BaIn6Sn2 in P4/mmm by r²SCAN => density of states at the Fermi level 0.45 per eV per atom
La2Cu3AlGe4 in P-4m2 by r²SCAN => density of states at the Fermi level 0.17 per eV per atom
La6Sn3O2 in I4/mmm by r²SCAN => density of states at the Fermi level 0.49 per eV per atom
CuRhO3 in Cmmm by r²SCAN+U => density of states at the Fermi level 0.50 per eV per atom
Sc2Ti2Sb2N in I4/mmm by r²SCAN => density of states at the Fermi level 0.48 per eV per atom
CaAlGe in P-6m2 by r²SCAN => density of states at the Fermi level 0.33 per eV per atom
Sc4GaBiN in Cmcm by r²SCAN => density of states at the Fermi level 0.55 per eV per atom
NiPd5As4 in C2/m by r²SCAN => density of states at the Fermi level 0.37 per eV per atom
Nb4AgAu5 in P4/mmm by r²SCAN => density of states at the Fermi level 0.62 per eV per atom
MnPt4 in I4/m by r²SCAN => density of states at the Fermi level 1.09 per eV per atom
Y3Mg3IrZn2 in P-62m by r²SCAN => density of states at the Fermi level 1.02 per eV per atom
La2RhZn5 in Cmcm by r²SCAN => density of states at the Fermi level 0.61 per eV per atom
HfPd5In2 in I4/mmm by r²SCAN => density of states at the Fermi level 0.22 per eV per atom
Ni21SnB20 in Pm-3m by r²SCAN => density of states at the Fermi level 0.49 per eV per atom
WPt2Ge3 in Pmc21 by r²SCAN => density of states at the Fermi level 0.20 per eV per atom
Pd2AgAu5 in Pbam by r²SCAN => density of states at the Fermi level 0.30 per eV per atom
La5FeAg2 in Pbam by r²SCAN => density of states at the Fermi level 0.82 per eV per atom
Y4MgSe5 in I4/m by r²SCAN => density of states at the Fermi level 0.40 per eV per atom
Hf4C3S in P63/mmc by r²SCAN => density of states at the Fermi level 0.22 per eV per atom
ReGe2 in C2/m by r²SCAN => density of states at the Fermi level 0.38 per eV per atom
UIrGa in P-62m by r²SCAN => density of states at the Fermi level 0.53 per eV per atom
Ti4InBiN2 in P-6m2 by r²SCAN => density of states at the Fermi level 0.61 per eV per atom
TaNi15Cu4 in P4/mmm by r²SCAN => density of states at the Fermi level 0.73 per eV per atom
CaPt3O4 in Pm-3n by r²SCAN => density of states at the Fermi level 0.13 per eV per atom
WMo in Cmme by r²SCAN => density of states at the Fermi level 0.46 per eV per atom
Pt5Au in P4/mmm by r²SCAN => density of states at the Fermi level 1.23 per eV per atom
Mg3In8 in C2/m by r²SCAN => density of states at the Fermi level 0.38 per eV per atom
MgNiPdAl in F-43m by r²SCAN => density of states at the Fermi level 0.45 per eV per atom
PdV2S5 in C2/m by r²SCAN => density of states at the Fermi level 0.19 per eV per atom
vanadium metal in Fddd by r²SCAN => density of states at the Fermi level 1.21 per eV per atom
Cu2Ag5Au5 in C2/m by r²SCAN => density of states at the Fermi level 0.24 per eV per atom
antiperovskite Ce3AlN in Pm-3m by r²SCAN => density of states at the Fermi level 1.15 per eV per atom